Computed values

Crystal; System; Theory; Remark; C_Q (e²qQ/h) of ¹⁷O [MHz]
low-density amorphous InGaZnO4 (5.24 g/cm³); "O atom (bonded to 2 In, 1 Ga and 1 Zn; to 1 In, 1 Ga and 2 Zn without the defect; 2.50 Å from the defect) at an O vacancy holding one H (charge +1; as H on metal; the missing O was bonded to 2 In and 1 Zn; nearest metals In at 2.0 Å, In at 2.1 Å, Zn at 2.2 Å, Zn at 3.1 Å and Ga at 3.2 Å)"; HSE06 on r²SCAN geometries; "such values missed their lab check; a learned potential made the glass"; -3.65